DFT results

When K4SrP2S8 (space group Ibam) is calculated with r2SCAN+rVV10 shifted to the HSE06 gap, the zero-frequency electronic refractive index is 2.01, the clamped-ion dielectric permittivity ε(∞) is 4.05, the refractive index at 589 nm is 2.08, the long-wavelength Δn is 0.043, the Δn at 589 nm is 0.055 and the Abbe number is 22. When C2H8Cl3MnN (space group P21/c) is calculated with r2SCAN+rVV10 shifted to the HSE06 gap, the zero-frequency electronic refractive index is 1.64, the clamped-ion dielectric permittivity ε(∞) is 2.69, the refractive index at 589 nm is 1.66, the long-wavelength Δn is 0.036, the Δn at 589 nm is 0.039 and the Abbe number is 55. We ran r2SCAN+rVV10 shifted to the HSE06 gap on CsRb2Bi (space group Fm-3m) and found that its zero-frequency electronic refractive index is 2.77, its clamped-ion dielectric permittivity ε(∞) is 7.67, its refractive index at 589 nm is 3.37, its photon energy hν at the 1 per micron onset of direct absorption is 1.08 eV, its calculated absorption threshold measured from the band-gap energy is 0.15 eV and its photon energy hν at the 10 per micron onset of direct absorption is 1.71 eV. We ran r2SCAN+rVV10 shifted to the HSE06 gap on CsTlPdCl4 (space group Pmmm) and found that its zero-frequency electronic refractive index is 1.83, its clamped-ion dielectric permittivity ε(∞) is 3.34, its refractive index at 589 nm is 1.88, its long-wavelength Δn is 0.159, its Δn at 589 nm is 0.188 and its Abbe number is 23. We ran r2SCAN shifted to the HSE06 gap on Rb3NaV2O7 (space group C2/m) and found that its zero-frequency electronic refractive index is 1.77, its clamped-ion dielectric permittivity ε(∞) is 3.13, its refractive index at 589 nm is 1.81, its long-wavelength Δn is 0.102, its Δn at 589 nm is 0.109 and its Abbe number is 30. We ran r2SCAN+U shifted to the HSE06 gap on CoPtTaO6 (space group P42nm) and found that its zero-frequency electronic refractive index is 2.50, its clamped-ion dielectric permittivity ε(∞) is 6.26, its refractive index at 589 nm is 2.63, its long-wavelength Δn is 0.143, its Δn at 589 nm is 0.152 and its Abbe number is 15. When BiInCl4 (space group C2/c) is calculated with r2SCAN shifted to the HSE06 gap + SOC, the zero-frequency electronic refractive index is 2.09, the clamped-ion dielectric permittivity ε(∞) is 4.36, the refractive index at 589 nm is 2.25, the long-wavelength Δn is 0.105, the Δn at 589 nm is 0.186 and the photon energy hν at the 1 per micron onset of direct absorption is 2.48 eV. We ran r2SCAN+rVV10 shifted to the HSE06 gap on Ag2WS4 (space group I-42m) and found that its zero-frequency electronic refractive index is 2.60, its clamped-ion dielectric permittivity ε(∞) is 6.76, its refractive index at 589 nm is 2.95, its long-wavelength Δn is 0.085, its Δn at 589 nm is 0.016 and its photon energy hν at the 1 per micron onset of direct absorption is 2.50 eV. When LaCoIrO6 (space group P312) is calculated with r2SCAN+U shifted to the HSE06 gap, the zero-frequency electronic refractive index is 2.59, the clamped-ion dielectric permittivity ε(∞) is 6.73, the refractive index at 589 nm is 3.42, the long-wavelength Δn is 0.127, the Δn at 589 nm is 0.203 and the photon energy hν at the 1 per micron onset of direct absorption is 1.76 eV. When TlPrMo2O8 (space group P4/nnc) is calculated with r2SCAN shifted to the HSE06 gap, the zero-frequency electronic refractive index is 2.08, the clamped-ion dielectric permittivity ε(∞) is 4.35, the refractive index at 589 nm is 2.14, the long-wavelength Δn is 0.034, the Δn at 589 nm is 0.040 and the Abbe number is 26. We ran r2SCAN shifted to the HSE06 gap on Cs4AmO5 (space group I4) and found that its zero-frequency electronic refractive index is 1.88, its clamped-ion dielectric permittivity ε(∞) is 3.54, its refractive index at 589 nm is 1.96, its long-wavelength Δn is 0.146, its Δn at 589 nm is 0.185 and its photon energy hν at the 1 per micron onset of direct absorption is 2.28 eV. When C15H17ClO (space group P21) is calculated with r2SCAN+rVV10 shifted to the HSE06 gap, the zero-frequency electronic refractive index is 1.77, the clamped-ion dielectric permittivity ε(∞) is 3.13, the refractive index at 589 nm is 1.83, the long-wavelength Δn is 0.315, the Δn at 589 nm is 0.402 and the Abbe number is 15. We ran r2SCAN+U shifted to the HSE06 gap on ZnFeP2O7 (space group P-1) and found that its zero-frequency electronic refractive index is 1.70, its clamped-ion dielectric permittivity ε(∞) is 2.90, its refractive index at 589 nm is 1.72, its long-wavelength Δn is 0.034, its Δn at 589 nm is 0.036 and its Abbe number is 57. We ran r2SCAN shifted to the HSE06 gap + SOC on CsRb2NpO5 (space group Immm) and found that its zero-frequency electronic refractive index is 1.85, its clamped-ion dielectric permittivity ε(∞) is 3.41, its refractive index at 589 nm is 1.90, its long-wavelength Δn is 0.022, its Δn at 589 nm is 0.023 and its Abbe number is 16. When C20H12ClO2PS (space group P-1) is calculated with r2SCAN+rVV10 shifted to the HSE06 gap, the zero-frequency electronic refractive index is 1.95, the clamped-ion dielectric permittivity ε(∞) is 3.82, the refractive index at 589 nm is 2.05, the long-wavelength Δn is 0.453, the Δn at 589 nm is 0.534 and the Abbe number is 13. We ran r2SCAN+U+rVV10 shifted to the HSE06 gap on FePtCl6 (space group C2/c) and found that its zero-frequency electronic refractive index is 2.17, its clamped-ion dielectric permittivity ε(∞) is 4.71, its refractive index at 589 nm is 2.40, its long-wavelength Δn is 0.072, its Δn at 589 nm is 0.161 and its photon energy hν at the 1 per micron onset of direct absorption is 2.16 eV. When Ba(BF4)2 (space group R-3m) is calculated with r2SCAN shifted to the HSE06 gap, the zero-frequency electronic refractive index is 1.41, the clamped-ion dielectric permittivity ε(∞) is 1.99, the refractive index at 589 nm is 1.41, the long-wavelength Δn is 0.004, the Δn at 589 nm is 0.004 and the Abbe number is 130. When C30H34O2 (space group P-1) is calculated with r2SCAN+rVV10 shifted to the HSE06 gap, the zero-frequency electronic refractive index is 1.76, the clamped-ion dielectric permittivity ε(∞) is 3.09, the refractive index at 589 nm is 1.80, the long-wavelength Δn is 0.234, the Δn at 589 nm is 0.273 and the Abbe number is 21. We ran r2SCAN+U shifted to the HSE06 gap on Rb2LiTiF6 (space group Immm) and found that its zero-frequency electronic refractive index is 1.51, its clamped-ion dielectric permittivity ε(∞) is 2.27, its refractive index at 589 nm is 1.51, its Abbe number is 80, its photon energy hν at the 1 per micron onset of direct absorption is 3.38 eV and its calculated absorption threshold measured from the band-gap energy is 0.16 eV. When K2UO2S2 (space group C2/m) is calculated with r2SCAN shifted to the HSE06 gap + SOC, the zero-frequency electronic refractive index is 2.06, the clamped-ion dielectric permittivity ε(∞) is 4.26, the refractive index at 589 nm is 2.26, the long-wavelength Δn is 0.356, the Δn at 589 nm is 0.627 and the photon energy hν at the 1 per micron onset of direct absorption is 2.39 eV. We ran r2SCAN+U shifted to the HSE06 gap on MnPaNpO6 (space group C2/c) and found that its zero-frequency electronic refractive index is 2.07, its clamped-ion dielectric permittivity ε(∞) is 4.30, its refractive index at 589 nm is 2.14, its long-wavelength Δn is 0.296, its Δn at 589 nm is 0.323 and its Abbe number is 22. We ran r2SCAN+rVV10 shifted to the HSE06 gap on Mg(N3)2·6H2O (space group Fmmm) and found that its zero-frequency electronic refractive index is 1.62, its clamped-ion dielectric permittivity ε(∞) is 2.62, its refractive index at 589 nm is 1.65, its long-wavelength Δn is 0.373, its Δn at 589 nm is 0.410 and its Abbe number is 31. When Cs2KBi2Br9 (space group P-3m1) is calculated with r2SCAN shifted to the HSE06 gap + SOC, the zero-frequency electronic refractive index is 2.12, the clamped-ion dielectric permittivity ε(∞) is 4.50, the refractive index at 589 nm is 2.37, the long-wavelength Δn is 0.006, the Δn at 589 nm is 0.006 and the photon energy hν at the 1 per micron onset of direct absorption is 2.44 eV. When C19H14FNO2 (space group P-1) is calculated with r2SCAN+rVV10 shifted to the HSE06 gap, the zero-frequency electronic refractive index is 1.85, the clamped-ion dielectric permittivity ε(∞) is 3.41, the refractive index at 589 nm is 1.94, the long-wavelength Δn is 0.373, the Δn at 589 nm is 0.499 and the Abbe number is 10. We ran r2SCAN+rVV10 shifted to the HSE06 gap on TlI3 (space group R-3m) and found that its zero-frequency electronic refractive index is 2.55, its clamped-ion dielectric permittivity ε(∞) is 6.52, its refractive index at 589 nm is 3.23, its long-wavelength Δn is 1.323, its Δn at 589 nm is 2.040 and its photon energy hν at the 1 per micron onset of direct absorption is 1.91 eV. We ran r2SCAN+U shifted to the HSE06 gap on RbNa2CeBr6 (space group R3) and found that its zero-frequency electronic refractive index is 1.61, its clamped-ion dielectric permittivity ε(∞) is 2.59, its refractive index at 589 nm is 1.63, its long-wavelength Δn is 0.001, its Δn at 589 nm is 0.001 and its Abbe number is 50. We ran r2SCAN+rVV10 shifted to the HSE06 gap on TlSrBr2Cl (space group Cmcm) and found that its zero-frequency electronic refractive index is 1.90, its clamped-ion dielectric permittivity ε(∞) is 3.60, its refractive index at 589 nm is 1.95, its long-wavelength Δn is 0.017, its Δn at 589 nm is 0.019 and its Abbe number is 26. When sarcopside-type Co3(PO4)2 is calculated with r2SCAN+U shifted to the HSE06 gap, the zero-frequency electronic refractive index is 1.74, the clamped-ion dielectric permittivity ε(∞) is 3.03, the refractive index at 589 nm is 1.76, the long-wavelength Δn is 0.052, the Δn at 589 nm is 0.055 and the Abbe number is 52. We ran r2SCAN+U+rVV10 shifted to the HSE06 gap on SrMnInCl5 (space group C2/c) and found that its zero-frequency electronic refractive index is 1.76, its clamped-ion dielectric permittivity ε(∞) is 3.11, its refractive index at 589 nm is 1.81, its long-wavelength Δn is 0.044, its Δn at 589 nm is 0.047 and its Abbe number is 25. When Sb(CH3)(N3)2 (space group P-1) is calculated with r2SCAN+rVV10 shifted to the HSE06 gap, the zero-frequency electronic refractive index is 2.03, the clamped-ion dielectric permittivity ε(∞) is 4.10, the refractive index at 589 nm is 2.11, the long-wavelength Δn is 0.511, the Δn at 589 nm is 0.581 and the Abbe number is 16. We ran r2SCAN+rVV10 shifted to the HSE06 gap on Pr2GeBrCl (space group P3m1) and found that its zero-frequency electronic refractive index is 3.56, its clamped-ion dielectric permittivity ε(∞) is 12.7, its refractive index at 589 nm is 2.21, its long-wavelength Δn is 1.109, its Δn at 589 nm is 1.706 and its photon energy hν at the 1 per micron onset of direct absorption is 0.77 eV. We ran r2SCAN+rVV10 shifted to the HSE06 gap on Ba3InBi3 (space group P63/m) and found that its zero-frequency electronic refractive index is 3.13, its clamped-ion dielectric permittivity ε(∞) is 9.77, its refractive index at 589 nm is 3.51, its long-wavelength Δn is 0.576, its Δn at 589 nm is 1.033 and its photon energy hν at the 1 per micron onset of direct absorption is 1.37 eV.